DFT results

Ba6BiS2I3 in C2/m / r2SCAN+rVV10 / nearest-neighbour Ba–S distance 3.18 Å / nearest-neighbour Ba–Bi distance 3.37 Å / nearest-neighbour Ba–I distance 3.48 Å